r2SCAN on HSE06 geometries run on sapphire (aluminum(III) oxide), Ga_Al–Cu_i center, charge +2, spin 1/2, about C1 symmetry, nucleus: O with 4 Al at 1.89 to 2.07 Å and 1 Cu at 2.04 Å, 2.04 Å from the atom with the most spin (remark: in a test radical the isotropic part was over 25% off the all-electron value) finished: ¹⁷O A_iso = -5.06 MHz, A_dip(¹⁷O) (A∥ = A_iso + 2A_dip) = -4.58 MHz
RPBE run on Si replacing Cu at the coincident-site interface formed by Al-terminated θ-CuAl2(001) and N-terminated WC-type TaN(0001), 1 solute per 1.08 nm², 3:15 surface unit cell match, twist angle 15°, TaN strain 0.1% and -3.7% (remark: not checked against measurements; an idealized interface, with no sites tried inside the TaN) finished: energy of the solute at its most stable segregation site minus that on a substitutional site in bulk CuAl2 = -0.42 eV
HSE06 run on zincblende indium monophosphide (F-43m), O_P–V_In center, charge -1, spin 1/2, about Cs symmetry, nucleus: In with 4 P at 2.54 to 2.58 Å, 2.55 Å from the atom with the most spin, mean of 2 alike (remark: the isotropic part lacks core polarization) finished: smallest-magnitude principal value of the ¹¹⁵In hyperfine tensor = -92.0 MHz, A(¹¹⁵In) principal value (second largest in magnitude) = -97.6 MHz, largest-magnitude principal component of the indium-115 hyperfine interaction = -103 MHz
LAK on r2SCAN geometries run on a-InGaZnO4 (low density, 5.24 g/cc), O atom (bonded to 1 In, 1 Ga and 1 Zn; 3.32 Å from the defect) at an O vacancy with one H 2.5 Å away (charge -1; as H on metal; the missing O was bonded to 2 In and 2 Zn; the metals nearest to the vacant site are In at 1.7 Å, Zn at 1.8 Å, In at 2.1 Å, Zn at 2.3 Å and Ga at 3.4 Å) (remark: such values missed their lab check; a learned potential made the glass; it may ionize in a larger cell; metals trap two of the electrons, and in HSE06 such forms are almost never as stable as charge +1) finished: nuclear quadrupole coupling constant C_Q of ¹⁷O = -4.46 MHz
r2SCAN + one-dimensional multiphonon theory with HSE06 coupling run on hexagonal gallium mononitride, Al_Ga–Li_Ga center, overall spin moment 1 μB when the defect charge is -1, 0 μB when it is -2 (remark: from an extrapolated curve; other routes probably dominate; such values missed their lab check badly, and real capture can be far faster) finished: σp (direct multiphonon, 300 K, q = -2) = 5.3e-16 cm²
r²SCAN run on tantalum disilicide (TaSi2) (P6222), Re diffusing interstitially finished: local magnetic moment on Re in the transition state = 0 Bohr magnetons, relaxation volume at the saddle point = 21.4 Å3, minimum Re-Si distance at the transition state = 2.28 Å, minimum Re-Ta distance at the transition state = 2.56 Å
r2SCAN with half a core hole run on amorphous ternary oxide containing indium and gallium in a mole ratio of 1 to 2, O atom (of a hydroxyl; neighbours Ga at 1.92 Å (which has 5 O), In at 2.10 Å (5 O); H at 0.971 Å; 0.97 Å from the defect) at interstitial H (charge +1; as a hydroxyl; nearest metals Ga at 2.4 Å, In at 2.6 Å, Ga at 3.1 Å, Ga at 3.2 Å and In at 3.2 Å), spectrum broadened by 1 eV, photon energies calibrated using the experimental ZnO peak (remark: not checked against measurements; a learned potential made the glass; includes a lasting rearrangement of the glass) finished: peak absorption cross section at the oxygen K edge (1st peak out of 2) = 1.58 Mb, O K-edge XAS peak cross-section (peak 2 of 2) = 0.46 Mb
r2SCAN on HSE06 geometries run on C (Fd-3m), Mg on C's site next to Si on C's site, charge +1, spin 1/2, about Cs symmetry, nucleus: C with 3 C at 1.47 to 1.62 Å and 1 Mg at 1.85 Å, with the most spin (remark: probably depends on the cell's size; in a test radical the isotropic part was over 25% off the all-electron value) finished: ¹³C Fermi contact term a = 46.1 MHz, axial component b of the carbon-13 hyperfine tensor (A∥ = a + 2b) = 24.8 MHz